Calculated properties

According to DFT (PBEsol), an aluminum self-interstitial in CuAl [C2/m, #12] (cell with β = 125°) (remark: the same calculation in r2SCAN missed its lab check on diffusion in compounds; its lowest form is Al on Cu's site plus Cu interstitial) has a b-axis migration barrier of 0.84 eV, a total diffusion barrier along the b axis including defect formation, at stoichiometry and 300 °C of 1.80 eV, a migration energy along b, referenced to the lowest-energy metastable state on the migration path of 0.24 eV, a migration energy along the c axis of 1.10 eV, a defect formation energy plus migration barrier along the c axis, stoichiometric crystal at 300 °C of 2.06 eV and an activation energy for c-axis migration, measured from the lowest-lying metastable configuration on the path of 0.51 eV.